Calculated properties

AlGaInP3 (P3m1), neutral Al_{i} defect, 24-atom host supercell
functional: DFT (PBEsol)
remark: doubtful
total magnetization of the cell: 0.125 μB
maximum local spin moment: 0.010 μB

SnTiS4 (P-3m1), Sb_{Ti} defect, 1/4 substitution
functional: PBE+D3(BJ)
remark: doubtful
total magnetization of the cell: 0.113 μB
maximum local spin moment: 0.021 μB

HfZrBa2O6 (P4/mmm), neutral Zr_{Ba} defect, 30-atom host supercell
functional: revPBE
remark: doubtful: the moment doesn't fit the electron count, so bands are partly filled on this k-mesh
total magnetization of the cell: 1.842 μB
maximum local spin moment: 1.018 μB

GeYSbTe4, neutral V_{Sb} defect in a sheet, 28-atom host supercell
functional: DFT (PBE)
remark: doubtful: the moment doesn't fit the electron count, so bands are partly filled on this k-mesh
total magnetization of the cell: 0.882 μB
maximum local spin moment: 0.278 μB